Sc2PbZrO6 (R3), neutral Sc vacancy (site 2 of 2), 70-atom cell, from the pure elements | r²SCAN+rVV10 (remark: doubtful: it includes the strain energy of another functional's geometry) | ΔEf 10.8 eV